* Pb₆CdSe₇ [I4/mmm], ε_biax = +1% in the (110) plane, all other strains zero: ωB97X (remark: doubtful: the k-mesh, or the interpolation on it, may be too coarse) calculated Eg 7.77 eV
* Ir3Pd3Ge2Si [Amm2]: WC (remark: doubtful: it includes the strain energy of another functional's geometry) ΔEf -0.33 eV atom⁻¹
* TiGeO₄ [I4̄m2]: RPA@r2SCAN ΔEf -2.46 eV atom⁻¹
* Ga₇N₃As₄ [R3]: HSE06 calculated Eg 1.25 eV